Calculated properties

Q: What does PBE0 give for InCl<sub>3</sub> (space group P2<sub>1</sub>/c)?
A: The computed E<sub>g</sub> (direct) is 5.089 eV.

Q: What does PBEsol give for KCaPbNbO6 (space group F-43m)?
A: The theoretical density is 5.762 g/cc, the average nearest-neighbor distance ⟨d<sub>NN</sub>⟩ is 2.165 Å, the lattice parameter along the a axis is 8.183 Å and the avg. NN distance at the Pb site (6 neighbors) is 2.130 Å.